formula	symmetry	case	method	result
Al1 Ba2 H1 O9 P2	P2_1/m, no. 11	-	a search for surface states (r2SCAN)	theoretical extension of empty surface states into the gap from the conduction band edge 0.62 eV; theoretical band gap narrowing due to occupied surface states 0.91 eV; theoretical total in-gap energy width of surface states 1.53 eV
Sr3ZnTe4	P-421c	(001) surface	r2SCAN	γ_surf 0.4 J m⁻²